r2SCAN gives RbAu3Tl4 (P4/mmm) a unscreened plasma energy of free electrons of 4.87 eV, a least unscreened plasma energy over polarisations of 3.71 eV, a lowest plasmon of 8.47 eV, a plasmonic quality −ε1/ε2 at 633 nm of 0.13, a sunlight absorbed by an opaque piece of 39 % and a daylight through a 10 nm film of 29 %. r2SCAN gives In₄SnBi (#51) a unscreened plasma energy of free electrons of 6.38 eV, a least unscreened plasma energy over polarisations of 5.27 eV, a lowest plasmon of 12.01 eV, a plasmonic quality −ε1/ε2 at 633 nm of 1.1, a sunlight absorbed by an opaque piece of 17 % and a daylight through a 10 nm film of 13 %. r2SCAN predicts that YSc4Pd5 (P4/mmm) has a unscreened plasma energy of free electrons of 5.40 eV, a least unscreened plasma energy over polarisations of 3.35 eV, a lowest plasmon of 10.72 eV, a plasmonic quality −ε1/ε2 at 633 nm of 0.89, a sunlight absorbed by an opaque piece of 37 % and a daylight through a 10 nm film of 56 %. r2SCAN gives Co2ZnC (R3m) a unscreened plasma energy of free electrons of 2.94 eV, a least unscreened plasma energy over polarisations of 2.35 eV, a lowest plasmon of 12.79 eV, a sunlight absorbed by an opaque piece of 48 %, a daylight through a 10 nm film of 26 % and a width of hyperbolic range of 0.08 eV. r²SCAN+rVV10 gives Tl3(SeH)4 (P-1) a unscreened plasma energy of free electrons of 3.14 eV, a least unscreened plasma energy over polarisations of 0.64 eV, a lowest plasmon of 2.35 eV, a width of clear window above plasmon of 0.00 eV, a sunlight absorbed by an opaque piece of 67 % and a daylight through a 10 nm film of 80 %. r2SCAN predicts that Rh (Fm-3m) has a unscreened plasma energy of free electrons of 10.32 eV, a lowest plasmon of 9.12 eV, a plasmonic quality −ε1/ε2 at 633 nm of 1.2, a sunlight absorbed by an opaque piece of 16 %, a daylight through a 10 nm film of 10 % and a mean interband ε2 from 800 to 2500 nm of 58. Experiment gives it a plasma energy of 5.19 eV (from infrared Drude fit, optical). r2SCAN gives Ta₃Zn₃N (#227) a unscreened plasma energy of free electrons of 2.17 eV, a lowest plasmon of 18.13 eV, a sunlight absorbed by an opaque piece of 46 %, a daylight through a 10 nm film of 26 % and a mean interband ε2 from 800 to 2500 nm of 38. r2SCAN predicts that ScAg₂ (#139) has a unscreened plasma energy of free electrons of 4.42 eV, a least unscreened plasma energy over polarisations of 4.13 eV, a lowest plasmon of 10.46 eV, a sunlight absorbed by an opaque piece of 49 %, a daylight through a 10 nm film of 25 % and a width of hyperbolic range of 0.00 eV. r2SCAN gives Ti2Ge3 (Cmce) a unscreened plasma energy of free electrons of 2.47 eV, a least unscreened plasma energy over polarisations of 1.63 eV, a lowest plasmon of 18.08 eV, a sunlight absorbed by an opaque piece of 42 %, a daylight through a 10 nm film of 20 % and a width of hyperbolic range of 0.00 eV. r2SCAN gives Sr₃Al₄Si₂ (#12) a unscreened plasma energy of free electrons of 2.80 eV, a least unscreened plasma energy over polarisations of 2.38 eV, a lowest plasmon of 12.17 eV, a sunlight absorbed by an opaque piece of 59 %, a daylight through a 10 nm film of 29 % and a width of hyperbolic range of 0.00 eV. r2SCAN predicts that Y5ScRu6 (Immm) has a unscreened plasma energy of free electrons of 6.18 eV, a least unscreened plasma energy over polarisations of 5.88 eV, a lowest plasmon of 11.68 eV, a sunlight absorbed by an opaque piece of 40 %, a daylight through a 10 nm film of 38 % and a width of hyperbolic range of 0.00 eV. r2SCAN predicts that BaCu2Ge (Pmmn) has a unscreened plasma energy of free electrons of 3.08 eV, a least unscreened plasma energy over polarisations of 1.65 eV, a lowest plasmon of 10.93 eV, a sunlight absorbed by an opaque piece of 50 %, a daylight through a 10 nm film of 33 % and a width of hyperbolic range of 0.13 eV. r2SCAN predicts that Sr₂MgPt₃As₄ (#115) has a unscreened plasma energy of free electrons of 3.86 eV, a least unscreened plasma energy over polarisations of 2.49 eV, a lowest plasmon of 15.35 eV, a plasmonic quality −ε1/ε2 at 633 nm of 0.24, a sunlight absorbed by an opaque piece of 47 % and a daylight through a 10 nm film of 49 %. r2SCAN predicts that La₂PtGa₃ (#25) has a unscreened plasma energy of free electrons of 3.02 eV, a least unscreened plasma energy over polarisations of 2.61 eV, a lowest plasmon of 13.01 eV, a plasmonic quality −ε1/ε2 at 633 nm of 0.03, a sunlight absorbed by an opaque piece of 45 % and a daylight through a 10 nm film of 37 %. r2SCAN gives Ta₅Ru₆Ga (#71) a unscreened plasma energy of free electrons of 3.74 eV, a least unscreened plasma energy over polarisations of 2.37 eV, a lowest plasmon of 16.06 eV, a sunlight absorbed by an opaque piece of 44 %, a daylight through a 10 nm film of 16 % and a width of hyperbolic range of 0.00 eV. r²SCAN+rVV10 predicts that Fr₂AgBr₄ (#139) has a unscreened plasma energy of free electrons of 1.62 eV, a least unscreened plasma energy over polarisations of 0.35 eV, a lowest plasmon of 1.21 eV, a width of clear window above plasmon of 0.00 eV, a sunlight absorbed by an opaque piece of 78 % and a daylight through a 10 nm film of 87 %.